Simulation summary

crystal, case, theory, remark, "coverage-induced shift of the transition-state energy from its clean-surface value, both relative to the gas phase [eV]"
MoO2Br2* + B* → MoO2Br* + BBr* on Mo(110) predosed to 23.2 B per nm², supercell area of 1.12 nm², r2SCAN+rVV10//rev-vdW-DF2, the same calculation in rev-vdW-DF2 missed its lab check on clean surfaces' barriers, 2.84
Ru(acac)2(CO)2* → Ru(CH3C(O)CHC(CH2)O)(acac)(CO)2* + H* on Ru(10-15) with 5.9 NH nm⁻² preadsorbed, "1.69 nm² cell, acac: acetylacetonate", rev-vdW-DF2, this method missed its lab check on clean surfaces' barriers; the search may have missed a lower arrangement of the layer; it binds differently on the clean surface, 1.63
reaction Rh(acac)(cod)* → Rh(cyclo[CH2CH2CHCHCH2CHCHCH])(acac)* + H* on Rh(211) precovered with 11.2 B per nm², "1.78 nm² cell, acac: acetylacetonate, cod: 1,5-cyclooctadiene", optB88-vdW//rev-vdW-DF2, "the same calculation in rev-vdW-DF2 missed its lab check on clean surfaces' barriers; the barrier may be far too high, as the path may not begin at the reactant's lowest pose; the clean surface was searched harder than the layer; it binds differently on the clean surface", 0.95
the reaction CH3CH2OH* → CH3CH2O* + H* on Ir(111) precovered with 2.5 Me-amd per nm², "1.61 nm² cell, Me-amd: N,N'-dimethylacetamidinate", r2SCAN+rVV10//rev-vdW-DF2, the same calculation in rev-vdW-DF2 missed its lab check on clean surfaces' barriers; it binds differently on the clean surface; the clean surface's cell may differ in width, -0.03